Calculated properties

- electron-attachment-induced fragmentation of vapor-phase RhF(OH) into Rh(OH)⁻ and neutral F: B2GP-PLYP-D3(BJ)//ωB97X-D3(BJ) (remark: not checked against measurements; a ground state's spin is unsure) thermodynamic threshold (T = 0 K) 3.39 eV